First-principles data

r2SCAN+U gives a neutral missing O atom (v_{O}) in NiHf(BO₃)₂ [Pnn2, orthorhombic] (O-rich conditions) a defect formation enthalpy ΔHf of 6.73 eV.